Computed values

We ran PET-OMat-S (machine-learned potential) on tetragonal Al₄Ir₅W in P4/mmm, #123 and found that its bulk modulus K is 248 GPa.
When tetragonal CoCrV₄ in P4/mmm, #123 is calculated with PET-OMat-S (machine-learned potential), the bulk modulus K is 192 GPa.
We ran DFT-PBEsol on orthorhombic CdBa₂Sb₂ in Cmc2₁, #36 and found that its bulk modulus K is 33 GPa.
We ran SevenNet-0 (machine-learned potential) on trigonal Fe₅Ge in P-3m1, #164 and found that its bulk modulus K is 130 GPa.